LAK on r2SCAN geometries run on amorphous InGaZnO₄, Ga atom (bonded to 5 O; 3.96 Å from the defect) at an O vacancy (charge +2; the missing O was bonded to 2 In, 1 Ga and 1 Zn; nearest metals Zn at 2.5 Å, In at 2.5 Å, Ga at 2.7 Å, In at 2.8 Å and Zn at 3.1 Å) (remark: such values missed their lab check; a learned potential made the glass) finished: nuclear quadrupole coupling constant C_Q of ⁷¹Ga = -5.3 MHz